First-principles data

r²SCAN+DMFT at 600 K gives YNiO3 in Pnma a spectral weight on magnetic ions normalised to the total at the poorer edge of the DMFT energy gap, assigned 0 if there is no gap or a broad band sets it of 0.00 %.
PBEsol+DMFT at 600 K with a fixed double counting predicts that La4NiAu3 in Pmm2 has a spectral weight on magnetic ions normalised to the total at the poorer edge of the DMFT energy gap, assigned 0 if there is no gap or a broad band sets it of 0.00 %.